Computed values

MoMnCo6 [Pmm2]
functional: r2SCAN
nearest-neighbour spacing d(Co–Co): 2.40 Å
minimum Mn–Co interatomic distance: 2.47 Å
minimum Mo–Co interatomic distance: 2.51 Å

InCmCl6 [C2]
functional: r2SCAN+rVV10 shifted to the HSE06 gap
lowest photon energy with direct absorption coefficient α_dir ≥ 1 μm⁻¹: 4.87 eV
theoretical absorption threshold measured from the band-gap energy: 0.24 eV
lowest photon energy with direct absorption coefficient α_dir ≥ 10 μm⁻¹: 5.33 eV
absorption coefficient at 589 nm from direct transitions: 0.00 per μm
theoretical maximum power conversion efficiency of a 0.5 μm thick solar cell from direct absorption: 0.0 %